1. monoclinic Ag6Ga5Mg (C2/m, monoclinic): r²SCAN real part ε_1 of the complex permittivity for 633 nm light -26, imaginary permittivity ε″ at 633 nm 19